{"compound": "Rb3MnRh2Sn4O14", "space_group": "P-1, no. 2", "method": "r²SCAN", "bulk modulus K [GPa]": 67}
{"compound": "Y4GaTe3", "space_group": "P2/c, no. 13", "method": "r²SCAN", "bulk modulus K [GPa]": 59}
{"compound": "Tc3C", "space_group": "P-6m2, no. 187", "method": "GGA-PBEsol", "bulk modulus K [GPa]": 355}
{"compound": "BiMg3I3", "space_group": "I4132", "method": "r²SCAN+rVV10", "bulk modulus K [GPa]": 26}
{"compound": "La3Cu3As4", "space_group": "I-43d, no. 220", "method": "r²SCAN+rVV10", "bulk modulus K [GPa]": 87}
{"compound": "Sr2Ga2Se5", "space_group": "Pbca, no. 61", "method": "r²SCAN+rVV10", "bulk modulus K [GPa]": 40}
{"compound": "Hf2ZnGaGe2", "space_group": "Immm", "method": "r²SCAN", "bulk modulus K [GPa]": 114}
{"compound": "Lu7MgAl7SiO24", "space_group": "P1, no. 1", "method": "r²SCAN", "bulk modulus K [GPa]": 221}
{"compound": "YNiWO6", "space_group": "Pna21, no. 33", "method": "r²SCAN+U", "bulk modulus K [GPa]": 167}
{"compound": "Na6O(SO4)2", "space_group": "Fm-3m, no. 225", "method": "GGA-PBEsol", "bulk modulus K [GPa]": 44}
{"compound": "TcIn26P26Se", "space_group": "F-43m, no. 216", "method": "r²SCAN+rVV10", "bulk modulus K [GPa]": 70}
{"compound": "GdSnI8O23Cl", "space_group": "P1, no. 1", "method": "r²SCAN+rVV10", "bulk modulus K [GPa]": 33}
{"compound": "Pd2B", "space_group": "Pnnm, no. 58", "method": "r²SCAN", "bulk modulus K [GPa]": 186}
{"compound": "Sb2(TeO6)(SO4)2", "space_group": "R-3", "method": "r²SCAN", "bulk modulus K [GPa]": 34}
{"compound": "PbO2", "space_group": "I4/m, no. 87", "observed": "PbO2 (P42/mnm): bulk modulus = 170 GPa", "method": "r²SCAN", "bulk modulus K [GPa]": 74}
{"compound": "AgNb2Se4", "space_group": "R-3m, no. 166", "method": "r²SCAN+rVV10", "bulk modulus K [GPa]": 60}
{"compound": "BiMg4Al5Te10", "space_group": "P1", "method": "r²SCAN+rVV10", "bulk modulus K [GPa]": 32}
{"compound": "RhCu3H", "space_group": "P3m1, no. 156", "method": "r²SCAN", "bulk modulus K [GPa]": 174}
{"compound": "ZnScZr2N2", "space_group": "P63/mmc", "method": "r²SCAN", "bulk modulus K [GPa]": 154}
{"compound": "SnIrO4", "space_group": "Cmmm", "method": "r²SCAN", "bulk modulus K [GPa]": 237}
{"compound": "Li6MgTe4", "space_group": "Fd-3m, no. 227", "method": "r²SCAN+rVV10", "bulk modulus K [GPa]": 25}
{"compound": "ordered Ba0.5Sr0.5HfPd2", "space_group": "P4/mmm, no. 123", "method": "GGA-PBEsol", "bulk modulus K [GPa]": 81}
{"compound": "ordered In0.5Al0.5Sb", "space_group": "I-42d, no. 122", "method": "r²SCAN+rVV10", "bulk modulus K [GPa]": 52}
{"compound": "Ba2CuWO6", "space_group": "I4/mmm, no. 139", "method": "r²SCAN+U", "bulk modulus K [GPa]": 130}